DFT results

Formula; Case; Functional; Remark; Result
Si(100)-(2×1):H with one H per dimer atom; etch step (*Si)2(*SiH)Si• + PF5(g) → (*Si)2(*SiH)SiF + PF4(g) (the dangling bond taking F from PF5), 1.18 nm² cell; rev-vdW-DF2//r2SCAN+rVV10; not checked against measurements; E_ads = E(surface + reactant) − E(surface) − E(reactant) -0.46 eV
hydroxylated (101) surface of α-cristobalite SiO2, 4.9 OH nm⁻², all single silanols; "reaction O-Co(C5H5)* + H2 → O-CoH* + CpH (co-reactant's ligand exchange; following O-H* + CoCp2 → O-Co(C5H5)* + CpH; the grafted Co is bonded to one O and one OH of the surface), 1.63 nm² cell"; ωB97M-V//r2SCAN+rVV10; "not checked against measurements; its electronic state is in doubt; the reference surface isn't in its lowest form"; "adsorption energy before reaction, E(adsorbed) − E(separated) -0.11 eV; reaction energy with both reactants and products at infinite separation 0.92 eV; energy of the adsorbed products relative to the separated reactants, before desorption 0.50 eV"
hydroxylated m-HfO2(-111) surface with 2.3 nm⁻² terminal and 2.3 nm⁻² bridging OH; "reaction O-Mg(C5H5)* + H2O → O-Mg(OH)* + CpH (co-reactant's ligand exchange; following O-H* + MgCp2 → O-Mg(C5H5)* + CpH; the grafted Mg is bonded to two O and one OH of the surface), 1.31 nm² cell"; RPBE//r2SCAN+rVV10; not checked against measurements; "E(pre-reaction complex) − E(surface) − E(gas-phase reactant) -0.72 eV; E_rxn (non-interacting reactants to non-interacting products) -0.43 eV; reaction energy ΔE at the best site sampled, with reactants and products at infinite separation -0.69 eV; reaction energy ΔE_r before product desorption, referenced to the separated reactants -0.52 eV; energy required to desorb the gaseous product 0.09 eV"
Ge(100)-(2×1):H with one H per dimer atom; etch step (*Ge)2(*GeH)GeBr + H2O(g) → (*Ge)2GeBr(OH) + *GeH2 (H2O breaking the Ge-Ge dimer bond), 1.28 nm² cell; RPBE//r2SCAN+rVV10; not checked against measurements; "E_ads = E(surface + reactant) − E(surface) − E(reactant) 0.03 eV; product energy relative to the separated reactants 0.62 eV"